DFT results

Within r²SCAN, InAlP2 (P-4m2) with Mg on 12.5% of the Al sites (1.4×10²¹ cm⁻³) (ordered alloy, periodic array of neutral dopants, at the undoped r2SCAN lattice, no spin-orbit coupling) (remark: not checked against measurements) is found to have an rms hole–impurity matrix element times supercell volume at momentum transfer 0.78 Å⁻¹, 0.21 eV from the band edge of 38 eV Å³.

Within HSE06 on r²SCAN geometries, GaAlAs2 (P-4m2) doped with beryllium to 6.8×10²⁰ cm⁻³ (6.25% of the aluminum sites) (periodically doped ordered alloy, neutral impurities, r2SCAN cell parameters from before doping, excluding SOC) (remark: not checked against measurements) is found to have an rms hole–impurity matrix element times supercell volume at momentum transfer 0.55 Å⁻¹, 0.21 eV from the band edge of 12 eV Å³.

Within HSE06 on r²SCAN geometries, cubic diamond (Fd-3m) with 3.12% substitution of C by B (dopant density 5.5×10²¹ cm⁻³) (periodically doped with neutral impurities, r2SCAN cell parameters from before doping, excluding SOC) (remark: not checked against measurements) is found to have an rms hole–impurity matrix element times supercell volume at momentum transfer 1.25 Å⁻¹, 0.82 eV from the band edge of 63 eV Å³.

Si3Ge (P-4m2) doped with gallium to 1.9×10²⁰ cm⁻³ (1.56% of the germanium sites) (periodically doped ordered alloy, neutral impurities, r2SCAN cell parameters from before doping, excluding SOC) was studied in r²SCAN (remark: not checked against measurements), where its rms hole–impurity matrix element times supercell volume at momentum transfer 0.40 Å⁻¹, 0.08 eV from the band edge equals 200 eV Å³.